Calculated properties

Within r2SCAN, NiSnTh in P6$_3$mc, #186 is found to have a density of 9.71 g/cm³, an energy above competing phases of 45 meV/atom and a cohesive energy of 5.30 eV/atom.
Within r²SCAN+rVV10, scheelite GeO$_4$Zr is found to have a density of 6.06 g/cm³ and a cohesive energy of 6.45 eV/atom.
Within r²SCAN+rVV10, Ga$_4$GeSb$_2$Se in I$\bar{4}$2m, #121 is found to have a density of 5.38 g/cm³, an energy above competing phases of 26 meV/atom and a cohesive energy of 3.30 eV/atom.
Al$_2$Mo$_5$RuTc$_4$W$_2$ in P4/mmm, #123 was studied in PBEsol, where its density equals 11.28 g/cm³, its energy above competing phases equals 34 meV/atom and its states at Fermi level equals 0.65 per eV per atom.
Within r²SCAN+rVV10, orthorhombic ZnGeN2 in Pna21 is found to have a density of 6.12 g/cm³, an energy above competing phases of -235 meV/atom and a cohesive energy of 4.23 eV/atom.
Within PBEsol, B2 PtSc in Pm$\bar{3}$m, #221 is found to have a density of 11.51 g/cm³, an energy above competing phases of 7 meV/atom and a states at Fermi level of 0.63 per eV per atom.
As$_6$CaGa$_6$ in R$\bar{3}$m, #166 was studied in r2SCAN, where its density equals 5.06 g/cm³ and its cohesive energy equals 3.33 eV/atom.
Co$_3$MgSb$_3$V$_2$ in Imm2, #44 was studied in r2SCAN, where its density equals 7.52 g/cm³, its energy above competing phases equals -12 meV/atom and its cohesive energy equals 3.94 eV/atom.
Within r2SCAN, AlAsSeZn in Pmm2, #25 is found to have a density of 4.48 g/cm³ and a cohesive energy of 3.31 eV/atom.
Be$_3$N$_4$Ta$_2$ in P$\bar{6}$m2, #187 was studied in r2SCAN, where its density equals 9.60 g/cm³, its energy above competing phases equals 29 meV/atom, its cohesive energy equals 6.39 eV/atom and its states at Fermi level equals 0.01 per eV per atom.
GaGeO2N in C2/m was studied in r2SCAN, where its density equals 6.03 g/cm³ and its cohesive energy equals 4.73 eV/atom.
Within r2SCAN, OsTc3N2 in P63/mmc is found to have a density of 12.80 g/cm³, an energy above competing phases of 41 meV/atom, a cohesive energy of 6.20 eV/atom and a states at Fermi level of 0.52 per eV per atom.
BiCCa$_5$OPbY in Pmmm, #47 was studied in revTPSS, where its density equals 5.15 g/cm³ and its states at Fermi level equals 0.05 per eV per atom.
Within r²SCAN+rVV10, hexagonal InN is found to have a density of 6.92 g/cm³, an energy above competing phases of -128 meV/atom and a cohesive energy of 3.87 eV/atom. Measurements on it find a density of 6810 kg/m³ (wurtzite, 300 K) and a cohesive energy of 3.86 eV per atom (heats of formation).
Within r²SCAN+rVV10, Ca$_3$Cl$_3$Ge in Pm$\bar{3}$m, #221 is found to have a density of 2.62 g/cm³, an energy above competing phases of 123 meV/atom, a cohesive energy of 4.04 eV/atom and a states at Fermi level of 0.51 per eV per atom.
CaMgZn4N4 in P-3m1 was studied in r2SCAN, where its density equals 5.49 g/cm³, its energy above competing phases equals 23 meV/atom and its cohesive energy equals 3.31 eV/atom.
AlAsMg$_2$N$_4$ in I$\bar{4}$, #82 was studied in r²SCAN+rVV10, where its density equals 3.74 g/cm³, its energy above competing phases equals 11 meV/atom and its cohesive energy equals 4.64 eV/atom.
Within r²SCAN+D4, Te$_5$Th in Cmcm, #63 is found to have a density of 6.16 g/cm³, an energy above competing phases of 70 meV/atom and a states at Fermi level of 0.03 per eV per atom.
Bi$_2$Pd in I4/mcm, #140 was studied in r2SCAN, where its density equals 11.84 g/cm³, its energy above competing phases equals 84 meV/atom, its cohesive energy equals 3.02 eV/atom and its states at Fermi level equals 0.45 per eV per atom. When Bi2Pd (α, C2/m) is measured, the density is 11.65 g/cm³ (X-ray density).
Li$_2$O$_2$Ti in R3m, #160 was studied in r2SCAN, where its density equals 3.64 g/cm³, its energy above competing phases equals 214 meV/atom and its cohesive energy equals 4.84 eV/atom.
Within r2SCAN, ClHKNa in R3m, #160 is found to have a density of 1.81 g/cm³, an energy above competing phases of 85 meV/atom and a cohesive energy of 2.57 eV/atom.
Within r2SCAN, Al2Ge2O7 in P2/m is found to have a density of 4.88 g/cm³, an energy above competing phases of 20 meV/atom and a cohesive energy of 5.65 eV/atom.
CrFe$_2$O$_6$V in R3, #146 was studied in r²SCAN+U, where its density equals 5.13 g/cm³ and its energy above competing phases equals 17 meV/atom.
Within r²SCAN+rVV10, Ba$_2$CdTe$_4$ in Pc, #7 is found to have a density of 5.88 g/cm³, an energy above competing phases of 61 meV/atom and a cohesive energy of 3.56 eV/atom.